Relaxed structures from a DFT study of HF adsorbed on Si-terminated PtSi(011) (axes b < a < c) precovered with 5.7 F per nm²

They can include metastable forms and reference structures, such as a clean host or a free molecule. Learned potentials proposed many of the starting structures, and made any amorphous part.

A slab (F10HPt48Si48), relaxed in rev-vdW-DF2 with the first 48 atoms held:
107
Lattice="13.2958 0 0 -5.9615 11.8844 0 0 0 22.5" pbc="T T F"
Si 6.135 1.099 6
Si 12.101 1.52 6
Si 1.321 4.07 6
Si 7.286 4.491 6
Si -3.494 7.041 6
Si 2.472 7.462 6
Si 4.988 10.012 6
Si -2.342 10.433 6
Pt 3.877 0.831 6.859
Pt 8.06 2.352 6.859
Pt -0.938 3.802 6.859
Pt 3.245 5.323 6.859
Pt 7.544 6.773 6.859
Pt -1.569 8.294 6.859
Pt 2.729 9.744 6.859
Pt 6.912 11.265 6.859
Pt 10.164 0.376 7.21
Pt 1.167 1.826 7.21
Pt 5.35 3.347 7.21
Pt 9.648 4.797 7.21
Pt 0.535 6.318 7.21
Pt 4.834 7.768 7.21
Pt -4.279 9.289 7.21
Pt 0.019 10.739 7.21
Si 7.906 0.108 8.069
Si 10.422 2.658 8.069
Si 3.091 3.079 8.069
Si 5.607 5.629 8.069
Si -1.723 6.051 8.069
Si 0.793 8.601 8.069
Si 6.758 9.022 8.069
Si -4.021 11.572 8.069
Si 4.608 0.151 9.099
Si 7.124 2.701 9.099
Si -0.206 3.122 9.099
Si 2.31 5.672 9.099
Si 8.275 6.093 9.099
Si -2.505 8.643 9.099
Si 3.461 9.065 9.099
Si 5.977 11.615 9.099
Pt 0.567 0.984 9.958
Pt 4.866 2.433 9.958
Pt 9.049 3.955 9.958
Pt 0.051 5.405 9.958
Pt 4.234 6.926 9.958
Pt 8.533 8.376 9.958
Pt -0.58 9.897 9.958
Pt 3.719 11.347 9.958
Pt 11.168 1.944 10.239
Pt 1.541 7.906 10.222
Pt 6.94 0.469 10.27
Pt 2.111 3.447 10.25
Pt 6.351 4.915 10.253
Pt -2.67 6.414 10.32
Pt 5.79 9.38 10.272
Pt -3.266 10.867 10.266
Si 2.846 1.305 11.065
Si 8.933 1.64 11.086
Si -1.893 4.26 11.085
Si 4.099 4.614 11.059
Si 6.524 7.23 11.071
Si 1.696 10.203 11.079
Si 7.787 10.555 11.077
Si -0.663 7.549 11.155
Si -0.464 1.181 12.279
Si 5.521 1.589 12.29
Si 7.98 4.153 12.279
Si 3.224 7.148 12.287
Si 9.185 7.559 12.251
Si -1.606 10.081 12.292
Si 4.373 10.52 12.28
Si 0.609 4.661 12.474
Pt 10.473 0.925 13.045
Pt 1.535 2.377 13.035
Pt 5.652 3.912 13.033
Pt 9.994 5.303 13.006
Pt 0.937 6.966 12.972
Pt 3.562 0.393 13.141
Pt -1.234 3.292 13.105
Pt 2.986 4.839 13.139
Pt 5.204 8.319 13.074
Pt -3.962 9.859 13.053
Pt 0.372 11.261 13.078
Pt 7.816 1.881 13.174
Pt 7.221 6.355 13.152
Pt -1.807 7.838 13.246
Pt 2.438 9.352 13.165
Pt 6.672 10.794 13.164
Si 1.294 0.149 14.084
Si 3.768 2.696 14.069
Si 9.825 3.098 14.062
Si 4.926 6.067 14.083
Si 7.449 8.657 14.089
Si 0.165 8.979 14.131
Si 2.625 11.62 14.105
Si -2.243 6.246 14.94
F 3.975 2.539 15.65
F 1.057 0.278 15.665
F 9.648 3.209 15.654
F -1.093 5.45 15.711
F 4.654 6.198 15.654
F 7.691 8.477 15.665
F 0.062 9.137 15.726
F 2.874 11.459 15.681
F 7.527 5.429 15.98
F 10.003 6.552 16.136
H 8.308 5.866 16.279

A slab (F10HPt48Si48), relaxed in rev-vdW-DF2 with the first 48 atoms held:
107
Lattice="13.2958 0 0 -5.9615 11.8844 0 0 0 22.5" pbc="T T F"
Si 6.135 1.099 6
Si 12.101 1.52 6
Si 1.321 4.07 6
Si 7.286 4.491 6
Si -3.494 7.041 6
Si 2.472 7.462 6
Si 4.988 10.012 6
Si -2.342 10.433 6
Pt 3.877 0.831 6.859
Pt 8.06 2.352 6.859
Pt -0.938 3.802 6.859
Pt 3.245 5.323 6.859
Pt 7.544 6.773 6.859
Pt -1.569 8.294 6.859
Pt 2.729 9.744 6.859
Pt 6.912 11.265 6.859
Pt 10.164 0.376 7.21
Pt 1.167 1.826 7.21
Pt 5.35 3.347 7.21
Pt 9.648 4.797 7.21
Pt 0.535 6.318 7.21
Pt 4.834 7.768 7.21
Pt -4.279 9.289 7.21
Pt 0.019 10.739 7.21
Si 7.906 0.108 8.069
Si 10.422 2.658 8.069
Si 3.091 3.079 8.069
Si 5.607 5.629 8.069
Si -1.723 6.051 8.069
Si 0.793 8.601 8.069
Si 6.758 9.022 8.069
Si -4.021 11.572 8.069
Si 4.608 0.151 9.099
Si 7.124 2.701 9.099
Si -0.206 3.122 9.099
Si 2.31 5.672 9.099
Si 8.275 6.093 9.099
Si -2.505 8.643 9.099
Si 3.461 9.065 9.099
Si 5.977 11.615 9.099
Pt 0.567 0.984 9.958
Pt 4.866 2.433 9.958
Pt 9.049 3.955 9.958
Pt 0.051 5.405 9.958
Pt 4.234 6.926 9.958
Pt 8.533 8.376 9.958
Pt -0.58 9.897 9.958
Pt 3.719 11.347 9.958
Pt 11.17 1.944 10.243
Pt 1.543 7.905 10.221
Pt 6.94 0.468 10.269
Pt 2.111 3.447 10.252
Pt 6.351 4.917 10.257
Pt -2.67 6.413 10.32
Pt 5.788 9.382 10.269
Pt -3.266 10.867 10.267
Si 2.845 1.304 11.066
Si 8.935 1.639 11.082
Si -1.892 4.261 11.091
Si 4.099 4.614 11.064
Si 6.52 7.234 11.069
Si 1.696 10.202 11.079
Si 7.787 10.554 11.079
Si -0.662 7.548 11.151
Si -0.467 1.181 12.28
Si 5.517 1.587 12.289
Si 7.978 4.153 12.275
Si 3.226 7.144 12.291
Si 9.18 7.557 12.25
Si -1.61 10.078 12.293
Si 4.372 10.52 12.282
Si 0.611 4.657 12.476
Pt 1.535 2.377 13.036
Pt 5.652 3.907 13.037
Pt 9.989 5.304 13.007
Pt 0.937 6.963 12.969
Pt 3.559 0.391 13.142
Pt 10.472 0.923 13.056
Pt -1.235 3.293 13.113
Pt 2.99 4.838 13.145
Pt 7.219 6.35 13.148
Pt 5.205 8.318 13.069
Pt -3.966 9.854 13.058
Pt 0.369 11.259 13.076
Pt 7.813 1.877 13.167
Pt -1.811 7.834 13.236
Pt 2.437 9.351 13.165
Pt 6.672 10.792 13.164
Si 9.819 3.1 14.044
Si 1.292 0.146 14.085
Si 3.767 2.692 14.073
Si 4.938 6.064 14.089
Si 7.446 8.647 14.098
Si 0.16 8.973 14.126
Si 2.62 11.616 14.106
Si -2.272 6.267 14.957
F 9.571 3.243 15.649
F 1.052 0.28 15.664
F 3.975 2.531 15.653
F -1.115 5.452 15.699
F 4.674 6.205 15.66
F 7.659 8.48 15.674
F 0.056 9.132 15.72
F 2.859 11.465 15.684
F 7.302 4.789 16.142
F 9.987 6.59 16.125
H 8.093 4.304 16.293

A slab (F10HPt48Si48), relaxed in rev-vdW-DF2 with the first 48 atoms held:
107
Lattice="13.2958 0 0 -5.9615 11.8844 0 0 0 22.5" pbc="T T F"
Si 6.135 1.099 6
Si 12.101 1.52 6
Si 1.321 4.07 6
Si 7.286 4.491 6
Si -3.494 7.041 6
Si 2.472 7.462 6
Si 4.988 10.012 6
Si -2.342 10.433 6
Pt 3.877 0.831 6.859
Pt 8.06 2.352 6.859
Pt -0.938 3.802 6.859
Pt 3.245 5.323 6.859
Pt 7.544 6.773 6.859
Pt -1.569 8.294 6.859
Pt 2.729 9.744 6.859
Pt 6.912 11.265 6.859
Pt 10.164 0.376 7.21
Pt 1.167 1.826 7.21
Pt 5.35 3.347 7.21
Pt 9.648 4.797 7.21
Pt 0.535 6.318 7.21
Pt 4.834 7.768 7.21
Pt -4.279 9.289 7.21
Pt 0.019 10.739 7.21
Si 7.906 0.108 8.069
Si 10.422 2.658 8.069
Si 3.091 3.079 8.069
Si 5.607 5.629 8.069
Si -1.723 6.051 8.069
Si 0.793 8.601 8.069
Si 6.758 9.022 8.069
Si -4.021 11.572 8.069
Si 4.608 0.151 9.099
Si 7.124 2.701 9.099
Si -0.206 3.122 9.099
Si 2.31 5.672 9.099
Si 8.275 6.093 9.099
Si -2.505 8.643 9.099
Si 3.461 9.065 9.099
Si 5.977 11.615 9.099
Pt 0.567 0.984 9.958
Pt 4.866 2.433 9.958
Pt 9.049 3.955 9.958
Pt 0.051 5.405 9.958
Pt 4.234 6.926 9.958
Pt 8.533 8.376 9.958
Pt -0.58 9.897 9.958
Pt 3.719 11.347 9.958
Pt 5.801 9.38 10.238
Pt 6.933 0.468 10.258
Pt 11.178 1.953 10.261
Pt 2.124 3.438 10.266
Pt 6.368 4.952 10.3
Pt -2.688 6.398 10.26
Pt 1.551 7.897 10.274
Pt -3.272 10.868 10.318
Si 2.842 1.301 11.095
Si 8.926 1.65 11.072
Si -1.955 4.258 11.072
Si 4.117 4.622 11.086
Si 6.545 7.252 11.14
Si -0.692 7.588 11.061
Si 1.708 10.213 11.077
Si 7.782 10.538 11.096
Si 9.193 7.546 12.203
Si -0.463 1.224 12.302
Si 5.502 1.637 12.29
Si 8.008 4.19 12.293
Si 0.71 4.588 12.298
Si 3.176 7.143 12.29
Si -1.62 10.123 12.288
Si 4.364 10.537 12.276
Pt 5.164 8.289 12.897
Pt 10.459 0.98 13.035
Pt 10.018 5.342 13.036
Pt 0.371 11.31 13.049
Pt 1.54 2.388 13.068
Pt 5.675 3.95 13.09
Pt 0.853 6.901 13.07
Pt -1.797 7.833 13.14
Pt 6.696 10.844 13.115
Pt 3.562 0.41 13.179
Pt 7.797 1.906 13.153
Pt -1.253 3.388 13.168
Pt 3.009 4.871 13.171
Pt 2.4 9.341 13.174
Pt -3.949 9.788 13.171
Pt 7.301 6.392 13.274
Si 1.305 0.1 14.09
Si 3.778 2.723 14.109
Si 9.769 3.121 14.092
Si -1.038 5.682 14.098
Si 5.014 6.146 14.09
Si 0.142 9.069 14.095
Si 2.615 11.641 14.09
Si 8.178 8.232 14.596
F 5.637 10.886 15.536
F 4.662 6.336 15.645
F 9.257 7.612 15.619
F 1.029 0.266 15.662
F 4.014 2.543 15.684
F 9.503 3.26 15.666
F -0.83 5.534 15.679
F 7.112 8.806 15.703
F -0.147 9.207 15.665
F 2.78 11.517 15.677
H 6.105 10.118 15.848

A slab (F10HPt48Si48), relaxed in rev-vdW-DF2 with the first 48 atoms held:
107
Lattice="13.2958 0 0 -5.9615 11.8844 0 0 0 22.5" pbc="T T F"
Si 6.135 1.099 6
Si 12.101 1.52 6
Si 1.321 4.07 6
Si 7.286 4.491 6
Si -3.494 7.041 6
Si 2.472 7.462 6
Si 4.988 10.012 6
Si -2.342 10.433 6
Pt 3.877 0.831 6.859
Pt 8.06 2.352 6.859
Pt -0.938 3.802 6.859
Pt 3.245 5.323 6.859
Pt 7.544 6.773 6.859
Pt -1.569 8.294 6.859
Pt 2.729 9.744 6.859
Pt 6.912 11.265 6.859
Pt 10.164 0.376 7.21
Pt 1.167 1.826 7.21
Pt 5.35 3.347 7.21
Pt 9.648 4.797 7.21
Pt 0.535 6.318 7.21
Pt 4.834 7.768 7.21
Pt -4.279 9.289 7.21
Pt 0.019 10.739 7.21
Si 7.906 0.108 8.069
Si 10.422 2.658 8.069
Si 3.091 3.079 8.069
Si 5.607 5.629 8.069
Si -1.723 6.051 8.069
Si 0.793 8.601 8.069
Si 6.758 9.022 8.069
Si -4.021 11.572 8.069
Si 4.608 0.151 9.099
Si 7.124 2.701 9.099
Si -0.206 3.122 9.099
Si 2.31 5.672 9.099
Si 8.275 6.093 9.099
Si -2.505 8.643 9.099
Si 3.461 9.065 9.099
Si 5.977 11.615 9.099
Pt 0.567 0.984 9.958
Pt 4.866 2.433 9.958
Pt 9.049 3.955 9.958
Pt 0.051 5.405 9.958
Pt 4.234 6.926 9.958
Pt 8.533 8.376 9.958
Pt -0.58 9.897 9.958
Pt 3.719 11.347 9.958
Pt 1.539 7.888 10.236
Pt 6.939 0.467 10.274
Pt 11.182 1.951 10.287
Pt 2.12 3.437 10.266
Pt 6.363 4.926 10.261
Pt -2.688 6.413 10.26
Pt 5.787 9.387 10.255
Pt -3.272 10.867 10.262
Si 2.847 1.292 11.074
Si 8.954 1.617 11.081
Si -1.963 4.268 11.077
Si 4.12 4.606 11.074
Si 6.521 7.243 11.066
Si -0.697 7.587 11.08
Si 1.709 10.215 11.098
Si 7.774 10.565 11.083
Si -0.504 1.208 12.314
Si 5.521 1.605 12.282
Si 8.031 4.216 12.266
Si 0.688 4.56 12.281
Si 3.221 7.105 12.275
Si 9.201 7.583 12.286
Si -1.556 10.15 12.314
Si 4.318 10.55 12.339
Pt 10.03 5.39 13.05
Pt 0.84 6.848 13.046
Pt 5.23 8.316 13.029
Pt 7.804 1.97 13.097
Pt 1.525 2.37 13.056
Pt 5.665 3.938 13.053
Pt 2.442 9.203 13.072
Pt -3.942 9.887 13.06
Pt 0.503 11.298 13.115
Pt 3.577 0.414 13.154
Pt 10.417 0.948 13.156
Pt -1.272 3.38 13.171
Pt 2.998 4.846 13.159
Pt 7.247 6.361 13.151
Pt -1.787 7.866 13.174
Pt 6.665 10.813 13.164
Si 1.3 0.146 14.1
Si 3.784 2.709 14.093
Si 9.764 3.157 14.097
Si -1.043 5.686 14.101
Si 4.971 6.09 14.082
Si 7.459 8.658 14.087
Si 0.221 9.056 14.07
Si 2.506 11.875 14.523
F 3.23 10.668 15.397
F 1.095 0.282 15.678
F 4.012 2.541 15.669
F 9.469 3.364 15.655
F -0.818 5.517 15.678
F 4.715 6.228 15.658
F 7.713 8.453 15.651
F 0.022 9.14 15.66
F 8.033 0.844 15.828
H 4.878 10.702 15.994
F 5.816 10.798 16.07

A slab (F9Pt48Si48), relaxed in rev-vdW-DF2 with the first 48 atoms held:
105
Lattice="13.2958 0 0 -5.9615 11.8844 0 0 0 22.5" pbc="T T F"
Si 6.135 1.099 6
Si 12.101 1.52 6
Si 1.321 4.07 6
Si 7.286 4.491 6
Si -3.494 7.041 6
Si 2.472 7.462 6
Si 4.988 10.012 6
Si -2.342 10.433 6
Pt 3.877 0.831 6.859
Pt 8.06 2.352 6.859
Pt -0.938 3.802 6.859
Pt 3.245 5.323 6.859
Pt 7.544 6.773 6.859
Pt -1.569 8.294 6.859
Pt 2.729 9.744 6.859
Pt 6.912 11.265 6.859
Pt 10.164 0.376 7.21
Pt 1.167 1.826 7.21
Pt 5.35 3.347 7.21
Pt 9.648 4.797 7.21
Pt 0.535 6.318 7.21
Pt 4.834 7.768 7.21
Pt -4.279 9.289 7.21
Pt 0.019 10.739 7.21
Si 7.906 0.108 8.069
Si 10.422 2.658 8.069
Si 3.091 3.079 8.069
Si 5.607 5.629 8.069
Si -1.723 6.051 8.069
Si 0.793 8.601 8.069
Si 6.758 9.022 8.069
Si -4.021 11.572 8.069
Si 4.608 0.151 9.099
Si 7.124 2.701 9.099
Si -0.206 3.122 9.099
Si 2.31 5.672 9.099
Si 8.275 6.093 9.099
Si -2.505 8.643 9.099
Si 3.461 9.065 9.099
Si 5.977 11.615 9.099
Pt 0.567 0.984 9.958
Pt 4.866 2.433 9.958
Pt 9.049 3.955 9.958
Pt 0.051 5.405 9.958
Pt 4.234 6.926 9.958
Pt 8.533 8.376 9.958
Pt -0.58 9.897 9.958
Pt 3.719 11.347 9.958
Pt 11.17 1.945 10.241
Pt 1.542 7.904 10.22
Pt 6.94 0.468 10.268
Pt 2.111 3.447 10.252
Pt 6.352 4.917 10.261
Pt -2.671 6.414 10.321
Pt 5.788 9.382 10.268
Pt -3.266 10.866 10.268
Si 2.845 1.304 11.066
Si 8.935 1.639 11.082
Si -1.893 4.262 11.091
Si 4.101 4.613 11.064
Si 6.519 7.235 11.067
Si 1.696 10.201 11.078
Si 7.787 10.554 11.078
Si -0.661 7.545 11.152
Si 9.178 7.552 12.249
Si -0.467 1.178 12.281
Si 5.517 1.584 12.288
Si 7.983 4.149 12.277
Si 3.226 7.14 12.291
Si -1.612 10.074 12.293
Si 4.372 10.515 12.282
Si 0.611 4.654 12.481
Pt 10.47 0.921 13.046
Pt 1.535 2.373 13.037
Pt 5.66 3.902 13.048
Pt 9.988 5.3 13.01
Pt 0.937 6.96 12.969
Pt 3.559 0.387 13.141
Pt -1.236 3.29 13.109
Pt 2.994 4.834 13.147
Pt 7.221 6.342 13.145
Pt 5.205 8.313 13.068
Pt -3.967 9.85 13.058
Pt 0.368 11.255 13.073
Pt 7.813 1.875 13.166
Pt -1.813 7.83 13.234
Pt 2.436 9.347 13.162
Pt 6.671 10.787 13.163
Si 1.292 0.141 14.085
Si 3.768 2.688 14.074
Si 9.822 3.096 14.061
Si 4.944 6.059 14.086
Si 7.445 8.64 14.097
Si 0.159 8.969 14.124
Si 2.621 11.614 14.102
Si -2.288 6.269 14.964
F 9.599 3.212 15.647
F 1.052 0.275 15.664
F 3.975 2.527 15.655
F -1.13 5.46 15.711
F 4.708 6.185 15.666
F 7.651 8.477 15.675
F 0.054 9.13 15.718
F 2.864 11.456 15.678
F 9.972 6.62 16.121
